Calculated properties

Formula  Symmetry  Functional  E_f [eV per atom]
half-Heusler CoMnSb  F-43m  DFT-PBE  -0.1